Crystal, Case, Method, Remark, Result
amorphous SiO2 with 4.1 OH per nm², "C atom (in C12H28HfO4; bonded to 3 H and C; one of 8 alike) of reacted Hf(OiPr)4 (split into C9H21HfO3 (on O) and C3H7O (on Si)), coverage 0.34 per nm²", PBEsol ΔSCF on r2SCAN+rVV10 geometries, "not checked against measurements; one small patch, and a learned potential made the glass; the surface is metastable, as it has a lower form; other products may be lower", core-level C 1s binding-energy shift (relative to C bonded to 3 H and C in gaseous Hf(OiPr)4) -0.14 eV
4H-SiC, "Be at the C position, 4H polytype, charge +4, on the C site with 4 Si at 1.89 Å, atom: C with 1 Be at 1.83 Å and 4 Si at 1.86 to 2.00 Å, 1.8 Å from the defect", HSE06 ΔSCF on r2SCAN geometries, such values missed their lab check, C 1s core-level shift relative to the same site in the perfect crystal 2.46 eV; C 1s core-level shift with respect to the site-averaged pristine bulk value 2.44 eV
hydroxyl-terminated hexagonal La2O3(0001) with a surface OH density of 10.0 nm⁻², "C atom (in C7H11NZr; bonded to H, 2 C and Zr; one of 5 alike) of the adsorbed product of the step O-H* + O-Zr(C5H5)(NMe2)2* → (O)2Zr(C5H5)(NMe2)* + HNMe2 (earlier: ZrCp(NMe2)3 binds at O-H and loses NMe2 as HNMe2), adsorbed at a surface density of 0.83 × 10¹⁴ per cm²", PBEsol ΔSCF on r2SCAN+rVV10 geometries, "not checked against measurements; one of several forms of this termination; the surface is metastable, as it has a lower form; the product may have lower forms; a little less sure, as it converged slowly", "C 1s core-level shift (CLS) vs. C bonded to H, 2 C and Zr in gas-phase ZrCp(NMe2)3 -1.70 eV"
"OH-terminated m-HfO2(-111) (terminal OH: 2.3 nm⁻², bridging OH: 2.3 nm⁻²)", "C atom (bonded to 3 H and Si) of intact adsorbed SiMeCl3, adsorbed at a surface density of 0.76 × 10¹⁴ per cm²", r2SCAN ΔSCF on r2SCAN+rVV10 geometries, "not checked against measurements; at best metastable, as a reacted form is lower", core-level C 1s binding-energy shift (relative to C bonded to 3 H and Si in gaseous SiMeCl3) -1.37 eV; initial-state part of the C 1s shift (relative to C bonded to 3 H and Si in gaseous SiMeCl3) -0.36 eV; final-state (screening) part of the C 1s shift (relative to C bonded to 3 H and Si in gaseous SiMeCl3) -1.01 eV